DD-RSH-CAM predicts that the B_O defect in cubic SrTiO₃ (Pm3̄m, no. 221) (remark: a charge may not be stable; an unsure finite-size correction) has a (+5/−3) transition level above the valence band of 4.23 eV and a (+5/−3) transition level below the conduction band of 0.03 eV.

HSE predicts that a vacancy of Ge next to interstitial H in diamond-cubic Ge (Fd-3m) (net spin 1 μB at charge 0 and 0 μB at charge -1) (remark: the spin is unsure) has a (0/−1) acceptor level above the valence band of 0.17 eV and a (0/−1) acceptor level below the conduction band of 0.62 eV.

HSE predicts that the Niᵢ defect in polar orthorhombic HfO₂ (Pca2₁, no. 29) (remark: a lower state may be missing; less sure for a partly filled d or f shell; the host's gap may be too narrow; this method missed its lab check) has a (+3/+2) triple donor level above the valence band of 0.71 eV, a (+3/+2) triple donor level below the conduction band of 5.36 eV, a (+2/+1) double donor level above the valence band of 2.72 eV, a (+2/+1) double donor level below the conduction band of 3.35 eV, a (+1/0) donor level above the valence band of 4.41 eV and a (+1/0) donor level below the conduction band of 1.67 eV.

DD-r2SCAN predicts that the V_Si defect in alpha-quartz SiO₂ (P3₂21, no. 154) (overall spin moment 0 μB when the defect charge is -2, 1 μB when it is -3) (remark: an unsure charge correction) has a (−2/−3) triple acceptor level above the valence band of 6.81 eV and a (−2/−3) triple acceptor level below the conduction band of 3.78 eV.